Simulation summary

Task: estimate the HSEsol result for YTlO3 (R32).
Answer: calculated minimum direct band gap 2.386 eV

Q: What does DFT (PBE) give for MgBeTe4 (P21/c)?
A: The ΔH$_{f}$ is -0.3 eV per atom.

Q: What does rev-vdW-DF2 give for orthorhombic antimony sulfide bromide (Pnma, No. 62)?
A: The average electron effective mass is 0.37 mₑ.

Task: estimate the r2SCAN meta-GGA result for CuAuGa2Se4 (I-4).
Answer: volume per atom 23 A^3/atom

Task: estimate the SevenNet-0 (machine-learned potential) result for hexagonal Na$_{6}$SbBi (P$\bar{6}$m2, No. 187).
Answer: lowest optical phonon frequency at Γ (imaginary shown as negative) 33.48 cm^-1

Q: What does PET-MAD-S 1.6 (machine-learned potential) give for monoclinic Al$_{2}$GaScN$_{4}$ (Pm, No. 6) (-1.6% (001) biaxial strain)?
A: The volume per atom is 11 A^3/atom.

Q: What does DFT-LDA give for trigonal potassium aluminium molybdate (P$\bar{3}$m1, No. 164) (+2.4% (0001) biaxial strain) (remark: doubtful)?
A: The m$_{h}$* (harmonic average over directions) is 2.916 mₑ.

Q: What does DFT (PBE) give for monoclinic Al$_{2}$CuPt (Cm, No. 8)?
A: The volume per atom is 14 A^3/atom.